BEEF-vdW predicts that Co6AgCu [C2/m] has a density of electronic states g(E) within roughly 0.4 eV on either side of the Fermi level of 1.169 states/eV per atom, a spin polarisation near the Fermi level of -74.76 % and a largest atomic spin magnetic moment of 1.703 Bohr magnetons.
MS1 predicts that Sr3Ca5 [Cmmm] has a density of electronic states g(E) within roughly 0.4 eV on either side of the Fermi level of 1.015 states/eV per atom.
PBEsol gives a neutral Hf vacancy (site 3 of 3) in Hf3MoC2Si2 [P3m1] (32-atom cell) a density of electronic states g(E) within roughly 0.4 eV on either side of the Fermi level of 0.393 states/eV per atom.
r2SCAN predicts that neutral Va_Au (8-fold site) in Sc6Au5Ga [C2/m] (36-atom simulation cell) has a density of electronic states g(E) within roughly 0.4 eV on either side of the Fermi level of 0.647 states/eV per atom.
TPSS predicts that a neutral Mg vacancy (next to 1 Ag, 4 Au, 6 Mg and 3 Rh) in Mg4RhAu2Ag [R-3m] (32-atom cell) has a density of electronic states g(E) within roughly 0.4 eV on either side of the Fermi level of 0.355 states/eV per atom.
LDA predicts that neutral S_Cu in MgCuSnS4 [Imma] (28-atom simulation cell) (remark: doubtful: the cell, or its vacuum, may be too small for this result) has a density of electronic states g(E) within roughly 0.4 eV on either side of the Fermi level of 0.413 states/eV per atom.
PBEsol predicts that Al_Sn (site 2 of 3) in Sn3Ge2 [F222] (1/18 substitution) has a density of electronic states g(E) within roughly 0.4 eV on either side of the Fermi level of 0.131 states/eV per atom.
SCAN+rVV10 gives N substituting for C (site 2 of 4) in Nb2W5C7 [P-6m2] (3.57% N) a density of electronic states g(E) within roughly 0.4 eV on either side of the Fermi level of 0.308 states/eV per atom.
vdW-DF2 predicts that Ti3Nb2C2N3 [I4/mmm] has a density of electronic states g(E) within roughly 0.4 eV on either side of the Fermi level of 0.414 states/eV per atom.
revTPSS gives vanadium on the Ti site in anti-rutile Ti2N (25% V doping) (remark: doubtful: the average over energy may be far from the value at the Fermi level itself, and can even change the other way) a density of electronic states g(E) within roughly 0.4 eV on either side of the Fermi level of 0.581 states/eV per atom.
PBEsol gives a neutral Mn vacancy in Mn2ZnO6 [P-31m] (27-atom cell) a density of electronic states g(E) within roughly 0.4 eV on either side of the Fermi level of 0.413 states/eV per atom, a spin polarisation near the Fermi level of 78.85 %, a total spin moment m_s of the cell of 5 Bohr magnetons and a largest atomic spin magnetic moment of 1.721 Bohr magnetons.
r2SCAN predicts that Lu_Nb in delta′-NbN (1/18 substitution) has a density of electronic states g(E) within roughly 0.4 eV on either side of the Fermi level of 0.258 states/eV per atom.
GFN1-xTB (tight binding) gives WMo2SnS8 [P3m1] (remark: doubtful: it relaxed to a cell whose proportions differ from the given one's by over 8%) a density of electronic states g(E) within roughly 0.4 eV on either side of the Fermi level of 0.040 states/eV per atom.
r2SCAN predicts that neutral Va_Cu (site 2 of 4) in AuCu7Sn8 [P-3m1] (48-atom simulation cell) has a density of electronic states g(E) within roughly 0.4 eV on either side of the Fermi level of 0.322 states/eV per atom.
optB86b-vdW gives ThCr2Si2-type SrCo2Si2 a density of electronic states g(E) within roughly 0.4 eV on either side of the Fermi level of 0.551 states/eV per atom.
PBEsol predicts that Cd_Zn in SrAu2Zn2 [I4/mmm] (25% Cd doping) has a density of electronic states g(E) within roughly 0.4 eV on either side of the Fermi level of 0.409 states/eV per atom.
PBEsol gives Ag_Cu (8-fold site) in YCu3Ga2 [Cmmm] (1/18 substitution) a density of electronic states g(E) within roughly 0.4 eV on either side of the Fermi level of 0.369 states/eV per atom.
N12 predicts that Ca2Pt3PdZn4 [C222] has a density of electronic states g(E) within roughly 0.4 eV on either side of the Fermi level of 0.300 states/eV per atom.
PBEsol gives IrAl3 [Cmcm] a density of electronic states g(E) within roughly 0.4 eV on either side of the Fermi level of 0.227 states/eV per atom.
LDA gives neutral Sn_S (next to 1 Nb and 2 Sn) in SnHfNb2S8 [P2/m] (24-atom simulation cell) a density of electronic states g(E) within roughly 0.4 eV on either side of the Fermi level of 0.386 states/eV per atom.
HISS predicts that Zr_La in LaNi4Si [Cmmm] (1/6 substitution) has a density of electronic states g(E) within roughly 0.4 eV on either side of the Fermi level of 0.392 states/eV per atom.
r2SCAN gives W_Ni (site 1 of 2) in BaNi4O8 [R-3m] (25% W doping) (remark: doubtful: the average over energy may be far from the value at the Fermi level itself, and can even change the other way) a density of electronic states g(E) within roughly 0.4 eV on either side of the Fermi level of 0.234 states/eV per atom and a spin polarisation near the Fermi level of 97.43 %.
N12 gives neutral Ni_In in Y3NiIn3Si2 [P31m] (27-atom simulation cell) a density of electronic states g(E) within roughly 0.4 eV on either side of the Fermi level of 0.476 states/eV per atom.
HSE12s gives Sr2IrCoSi2 [P-4m2] a density of electronic states g(E) within roughly 0.4 eV on either side of the Fermi level of 0.415 states/eV per atom.
HSE06 predicts that Cu5Pd3Sn3 [Cm] has a density of electronic states g(E) within roughly 0.4 eV on either side of the Fermi level of 0.250 states/eV per atom.
PBEsol predicts that Zr_Y (site 1 of 2) in Y3C [Immm] (1/27 substitution) has a density of electronic states g(E) within roughly 0.4 eV on either side of the Fermi level of 1.133 states/eV per atom.
r2SCAN+SOC predicts that Al_Ga in ScZn2Ga2 [I4/mmm] (1/10 substitution) has a density of electronic states g(E) within roughly 0.4 eV on either side of the Fermi level of 0.239 states/eV per atom.
r2SCAN+rVV10 predicts that Pt substituting for Ni (next to 11 Ni and 1 P) in Ni8P [I4/mmm] (1 in 24) has a density of electronic states g(E) within roughly 0.4 eV on either side of the Fermi level of 0.962 states/eV per atom, a spin polarisation near the Fermi level of -52.50 %, a total spin moment m_s of the cell of 12.06 Bohr magnetons and a largest atomic spin magnetic moment of 0.657 Bohr magnetons.
HSE06 predicts that neutral Va_Sb in AuSb [Fm-3m] (32-atom simulation cell) has a density of electronic states g(E) within roughly 0.4 eV on either side of the Fermi level of 0.430 states/eV per atom.
N12 gives Y6Rh5Cu [Cmmm] a density of electronic states g(E) within roughly 0.4 eV on either side of the Fermi level of 0.556 states/eV per atom.
r2SCAN+D3(BJ) predicts that neutral Va_Se (site 2 of 3) in WSe6ICl6 [P-1] (28-atom simulation cell) has a density of electronic states g(E) within roughly 0.4 eV on either side of the Fermi level of 0.576 states/eV per atom.
WC predicts that CaMg2Ir [Cmcm] has a density of electronic states g(E) within roughly 0.4 eV on either side of the Fermi level of 0.435 states/eV per atom.